DFT results

1. ScCoZn (space group #74), ε$_{biax}$ = +2% in the (100) plane: r²SCAN longest distance from Co to its first shell of neighbours 2.937 Å, strain normal to the (100) plane -1.906 %